Calculated properties

1. fourth intermediate in the aqueous cleavage of the Ge-N bond of GeF3-NHGe(OH)3 (a cluster model of the oxidised surface of a nitride of Ge) by HF, 3 further explicit waters, etchant at 1 mol/L, associative path; at this point: adduct: ωB97M-V/SMD//B3LYP-D4 Wiberg bond index of the Ge–N bond to the leaving group 0.45, q_IAO(central Ge) 1.82 e, IAO charge q(N) of the leaving atom -0.88 e, Wiberg bond index of the newly formed Ge–O bond 0.58